Calculations on tetragonal Ca4Ti2SiGeO12 (I4/mmm) with MACE-MPA-0+D3(BJ) (machine-learned potential) (remark: doubtful: the cell and its end members may not have kept one structure) yield a ΔH_mix relative to Ca2TiSiO6 (P4/mmm) and Ca2TiGeO6 (P4/mmm) of -1.541 meV/atom.